Computed values

Formula & Case & Theory & Remark & Result \\
\hline
Zr at the Σ5 (001) twist grain boundary in bcc Mo & most compressed Mo substitutional site, solute coverage 1/0.99 nm⁻² & DFT (r2SCAN) & this method missed its lab check & segregation energy from a substitutional site in bulk Mo (negative if bound) 0.27 eV \\
Bi at the Mo/TiN coincidence phase boundary, (110) plane of Mo against the N-terminated (111) plane of TiN & one impurity atom per 0.98 nm², near-coincidence match of 14:13 surface cells, in-plane rotation 0.8°, misfit accommodated by straining TiN 0.2% and -2.7% & DFT-PBEsol & not checked against measurements; an idealized interface, with no sites tried inside the TiN & segregation energy from a substitutional site in bulk Mo (negative if bound) (most stable site) -0.62 eV \\